Simulation summary

We ran r2SCAN-D4//ωB97X-D3(BJ) on the gas-phase ion-pair formation e⁻ + AlH2(NH2) → AlH(NH2)⁺ + H⁻ + e⁻ (remark: not checked against measurements) and found that its thermochemical threshold E_th(0 K) is 9.81 eV.